Simulation summary

antipolar orthorhombic (Pbca) Hf$_{0.5}$Zr$_{0.5}$O$_2$ doped with 6.25 cat.% Mg, charge-compensated by oxygen vacancies on 3.12% of the O sites, fully relaxed, single Hf$_{15}$Zr$_{15}$Mg$_2$O$_{62}$ SQS by r²SCAN+rVV10 (remark: not checked against measurements) => energy relative to the polar Pca21 phase -11.7 meV per formula unit
(Y, Ce)-codoped Hf$_{0.5}$Zr$_{0.5}$O$_2$ in the antipolar Pbca structure (6.25% and 3.12% cation substitution, respectively, with compensating vacancies at 1.56% of O sites), fully relaxed, single Zr$_{15}$Hf$_{14}$Y$_2$CeO$_{63}$ SQS by DFT-PBEsol (remark: not checked against measurements) => energy relative to the polar Pca21 phase -6.3 meV per formula unit
V-doped monoclinic ZrO$_2$ (P21/c) with 12.5% of cation sites doped and charge-compensating cation vacancies on 3.12% of cation sites, fully relaxed, single Zr$_{27}$V$_4$O$_{64}$ SQS by HSE06 on r²SCAN+rVV10 geometries (remark: not checked against measurements) => energy relative to the polar Pca21 phase -65.7 meV per formula unit
nonpolar Pbcn phase of HfO$_2$ with 3.12% cation-site Sc and 1.56% anion-site F substitution, fully relaxed, single Hf$_{31}$ScO$_{63}$F SQS by r²SCAN+rVV10 (remark: not checked against measurements) => energy relative to the polar Pca21 phase 70.1 meV per formula unit